Calculated properties

Compound	Symmetry	Case	Theory	Remark	Result
Hf4O	Cmce	-	Eliashberg theory (on r²SCAN's linear response, with PBEsol's spin-orbit correction)	-	r2SCAN electronic specific heat coefficient γ, including any spin-orbit correction 7.02 mJ/(mol K²); anisotropic Migdal–Eliashberg critical temperature T_c (r²SCAN, SOC-corrected where applicable) 0.0 K; r2SCAN e-ph coupling parameter λ (incl. SOC correction, if any) 0.34; superconducting critical temperature T_c (isotropic Migdal–Eliashberg, r2SCAN, with any spin–orbit coupling correction) 0.0 K; electron–phonon coupling constant times mean square phonon energy 114 meV²; ω_log (r2SCAN, with any SOC correction) 14.1 meV
Hf2Zn	I4/mmm	(110) surface	DFT (r2SCAN)	-	workfunction 4.27 eV
Ge2MnPt7	I4/mmm, #139	-	DFT (r2SCAN)	-	magnetic moment 0.00 μB per atom
BaBi2Ga	C2/c, #15	-	DFT (r2SCAN)	-	magnetic moment 0.00 μB per atom
ordered LaTe0.75S0.25	R-3m, #166	-	r²SCAN, for the best-conducting or the mean polarisation	above a zero of ε1 at 1.92 eV that is too damped to count	lowest plasmon energy for the electric field along the most conductive direction or averaged over directions 10.58 eV
GaNi3Ti4	R-3m, #166	start: r²SCAN	G0W0@r²SCAN	-	hot-electron lifetime at 2 eV (G0W0) 3.4 fs; mean free path for inelastic scattering of 2 eV electrons at the G0W0 level 0.58 nm; inelastic lifetime τ of 2 eV holes in the G0W0 approximation 4.9 fs; G0W0 hole inelastic mean free path at 2 eV 0.5 nm; mean free path for inelastic scattering of 5 eV electrons at the G0W0 level 0.4 nm
kyawthuite (BiO4Sb)	C2/c, #15	-	Boltzmann equation in r²SCAN	-	off-diagonal fraction κ_OD/κ_L at 300 K (BTE, r2SCAN) 3.39 %; ratio of maximum to minimum directional lattice thermal conductivity at 300 K from the Boltzmann transport equation with the r2SCAN functional 1.74; lowest directional κ_L at 300 K (r2SCAN, phonon BTE) 6.19 W m⁻¹ K⁻¹; ⟨Γ/ω⟩ (phonon BTE, r2SCAN, 300 K) 1.43 %; average lattice thermal conductivity at 300 K (r2SCAN) 8.02 W m⁻¹ K⁻¹
SbScTe3	R3m, #160	-	r²SCAN with independent particles and HSE06's gap, at long wavelengths	-	zero-frequency birefringence at the independent-particle level 0.239; static refractive index in the independent-particle approximation 4.53
Sc5CO5	C2/m	-	DFT (r2SCAN)	-	bulk resistivity at room temperature 24.1 μΩ-cm
ordered In0.75Ga0.25Te	I-42m, #121	-	r²SCAN+rVV10	-	current spin polarisation (positive for majority spin) 0.00 %; root mean square Fermi velocity 2.86 10⁵ m/s; smallest principal plasma frequency 0.37 eV; ρ_0λ 741.8 10⁻¹⁶ Ω m²; best-axis ρλ product 634.4 10⁻¹⁶ Ω m²; ħω_p,a 0.49 eV
C6H2F4	P21/c	-	vdW-DF2	-	magnetic moment 0.00 μB per atom
Pt2SeS	P-4m2	-	DFT (r2SCAN)	-	volumetric mass density 10.34 g/cc; formation energy ΔE_cp relative to the most competing phases 23 meV per atom; cohesive energy per atom 4.66 eV per atom